Computed values

Within LAK, Ti$_6$InGaN$_2$ (space group Fm$\bar{3}$m) (remark: doubtful: the cell and its end members may not have kept one structure) is found to have an excess enthalpy over a mechanical mixture of Pm$\bar{3}$m Ti$_3$InN and Pm$\bar{3}$m Ti$_3$GaN of 9.705 meV atom⁻¹.